Formula  Space group  System  Method  Remark  Result
4H-SiC  P63mc  vanadium (V, which isn't a vacancy) on Si's site next to a vacancy of C, 4H polytype, charge +1, spin 1, on the hexagonal site of C and the hexagonal site of Si, about C3v symmetry, nucleus: Si with 3 C at 1.86 Å, 2.95 Å from the atom with the most spin, mean of 3 alike  HSE06  -  net spin on the atom (in its Voronoi cell) 0.035 electrons; net p spin on the atom (in its PAW sphere) 0.007 electrons; net d spin on the atom (in its PAW sphere) 0.004 electrons
o-hafnium oxide  Pca2$_{1}$  Sr–Sr complex ($\mathrm{Sr_{Hf}}$–$\mathrm{Sr_{Hf}}$), charge -1, spin 1/2, about C1 symmetry, nucleus: Hf with 7 O at 2.01 to 2.29 Å, 2.09 Å from the atom with the most spin  HSE06  the electron may be partly the host's own  net spin on the atom (in its Voronoi cell) -0.011 electrons; net s spin on the atom (in its PAW sphere) -0.001 electrons; net p spin on the atom (in its PAW sphere) -0.001 electrons; net d spin on the atom (in its PAW sphere) -0.010 electrons